First-principles data

K3Co2Cl2F5 (Imm2); r2SCAN+U; energy separation to the next valence band of the same spin 0.00 eV
EuFe2Br8 (C2/m); r2SCAN+U+rVV10; energy separation to the next valence band of the same spin 0.04 eV
trigonal Mn₂PS₆ (P-31m); r2SCAN+rVV10; energy separation to the next valence band of the same spin 0.54 eV
BaRuPoO6 (P312); r2SCAN; energy separation to the next valence band of the same spin 0.22 eV
monoclinic NpRb₂I₂Cl₄ (C2/m); r2SCAN+rVV10; energy separation to the next valence band of the same spin 0.12 eV
orthorhombic CrSbTe₃ (Pnma); r2SCAN+rVV10; energy separation to the next valence band of the same spin 0.09 eV
trigonal CrInRbBr₆ (P312); r2SCAN+U+rVV10; energy separation to the next valence band of the same spin 2.28 eV
trigonal MnBiAgCl₆ (P-31c); r2SCAN+U+rVV10; energy separation to the next valence band of the same spin 0.00 eV